Computed values

formula, functional, remark, thermodynamic threshold (T = 0 K) [eV]
the gas-phase dissociative ionization e⁻ + SiHMe2Cl → SiHMeCl + CH3⁺ + 2 e⁻, CCSD(T)//ωB97X-D3(BJ), not checked against measurements, 13.74
gas-phase ion-pair formation e⁻ + BH(NEtMe) → B(NEtMe)⁺ + H⁻ + e⁻, B2GP-PLYP-D3(BJ)//ωB97X-D3(BJ), not checked against measurements, 10.46